- IGZO (space group R3m), Fe interstitial defect, ordered model, q = +3, spin moment 5 μ_B: HSE06 on-site force constant of Fe along the softest direction 12.9 eV/Å², Fe self-force constant in the principal direction of intermediate stiffness 15.6 eV/Å², maximum principal value of the onsite force-constant tensor Φ_ii of the iron atom 15.9 eV/Å²
- bixbyite diindium trioxide (space group Ia-3), Fe interstitial defect, defect charge +2, spin magnetic moment 4 μ_B: r2SCAN (remark: rough, as an atom is too loosely held to be harmonic) on-site force constant of Fe along the softest direction 11.9 eV/Å², Fe self-force constant in the principal direction of intermediate stiffness 15.2 eV/Å², maximum principal value of the onsite force-constant tensor Φ_ii of the iron atom 15.2 eV/Å²
- 4H-carborundum, Fe-on-Si substitution, 4H phase, neutral defect on the Si h site: HSE06 (remark: from a small supercell, whose images affect the defect strongly) on-site force constant of Fe along the softest direction 24.3 eV/Å², Fe self-force constant in the principal direction of intermediate stiffness 24.3 eV/Å², maximum principal value of the onsite force-constant tensor Φ_ii of the iron atom 24.7 eV/Å²
- C (space group Fd-3m), Fe on C's site, neutral: PBEsol (remark: from a small supercell, whose images affect the defect strongly) Fe self-force constant (same in all directions) 43.9 eV/Å²
- cubic boron monoarsenide (space group F-43m), Fe interstitial defect, charge-neutral, N↑ − N↓ = 2: HSE06 (remark: from a small supercell, whose images affect the defect strongly) Fe self-force constant (same in all directions) 11.0 eV/Å²
- cubic gallium monoarsenide, Fe interstitial defect, charge-neutral, N↑ − N↓ = 2: HSE06 Fe self-force constant (same in all directions) 3.3 eV/Å²
- zincblende indium monophosphide (space group F-43m), Fe-on-In substitution, charge-neutral, N↑ − N↓ = 5: HSE06 Fe self-force constant (same in all directions) 8.4 eV/Å²
- monoclinic hafnium(IV) oxide, Fe interstitial defect, defect charge +3, spin magnetic moment 3 μ_B: r2SCAN on-site force constant of Fe along the softest direction 9.5 eV/Å², Fe self-force constant in the principal direction of intermediate stiffness 36.6 eV/Å², maximum principal value of the onsite force-constant tensor Φ_ii of the iron atom 39.0 eV/Å²
- alpha-Ga2O3 (space group R-3c), Fe on Ga's site, neutral, 5 unpaired electrons: HSE06 on-site force constant of Fe along the softest direction 15.1 eV/Å², Fe self-force constant in the principal direction of intermediate stiffness 18.7 eV/Å², maximum principal value of the onsite force-constant tensor Φ_ii of the iron atom 18.7 eV/Å²
- rocksalt magnesium monoxide, Fe-on-Mg substitution, defect charge +1, spin magnetic moment 5 μ_B: HSE06 Fe self-force constant (same in all directions) 16.3 eV/Å²
- elemental silicon-I, Fe on a lattice site, defect charge -1, spin magnetic moment 1 μ_B: PBEsol (remark: rough, as its electronic state depends on the k-points) on-site force constant of Fe along the softest direction 14.2 eV/Å², Fe self-force constant in the principal direction of intermediate stiffness 14.2 eV/Å², maximum principal value of the onsite force-constant tensor Φ_ii of the iron atom 17.6 eV/Å²
- rutile SnO2 (space group P42/mnm), Fe on Sn's site, charge +1, 3 unpaired electrons: r2SCAN on-site force constant of Fe along the softest direction 19.1 eV/Å², Fe self-force constant in the principal direction of intermediate stiffness 20.9 eV/Å², maximum principal value of the onsite force-constant tensor Φ_ii of the iron atom 29.1 eV/Å²
- zinc-blende AlAs (space group F-43m), Fe on Al's site, neutral, 5 unpaired electrons: HSE06 (remark: one k-point may split these falsely by several percent) on-site force constant of Fe along the softest direction 8.7 eV/Å², Fe self-force constant in the principal direction of intermediate stiffness 8.7 eV/Å², maximum principal value of the onsite force-constant tensor Φ_ii of the iron atom 9.1 eV/Å²